SevenNet-l3i5 (machine-learned potential) predicts that Ca substituting for La (8-fold site) in SrMg4La5 (P4/mmm) (1 in 20) (remark: doubtful: it relaxed to a cell whose proportions differ from the given one's by over 8%) has a substitutional energy of 0.1 eV. HISS predicts that SnGe<sub>3</sub> (R-3) has a DOS near E<sub>F</sub> (about ±0.2 eV) of 0.138 states/eV per atom. DFT (r2SCAN) predicts that a Ti-on-Hf substitution (TiHf) (next to 2 S and 4 Se) in a sheet of Hf<sub>2</sub>Zr<sub>3</sub>S<sub>7</sub>Se<sub>3</sub> (1 out of 4) has an electron affinity (EA) of 5.3 eV. DFT (r2SCAN) gives the (11-20) facet of MgCd<sub>2</sub>Sn<sub>2</sub>Se<sub>5</sub> (R3m) (4.1 Å thick film) a calculated energy band gap of 2.4 eV.